DFT results

Ti2Fe2In in P4/mbm by PET-OMat-S (machine-learned potential) -> ΔEf -0.13 eV/atom
TiNi3Ge2 in P63/mmc by PBEsol -> ΔEf -0.51 eV/atom
ordered Cd0.4Zn0.6S0.6Se0.4 in R3m, #160 by PBEsol -> ΔEf -0.66 eV/atom
Mn2AgSnTe4 in I-42m by revTPSS (remark: doubtful: it includes the strain energy of another functional's geometry) -> ΔEf -0.05 eV/atom
In4Ga3P5Sb2 in R3m, #160 by optPBE-vdW (remark: doubtful: it includes the strain energy of another functional's geometry) -> ΔEf 0.02 eV/atom
Cu2CdSiS2Se2 in C2, #5 by HSE06 -> ΔEf -0.59 eV/atom
NiGaSe2 in Amm2 by PBEsol -> ΔEf -0.36 eV/atom
In2Au4SbBi in Fmmm, #69 by PBEsol -> ΔEf -0.08 eV/atom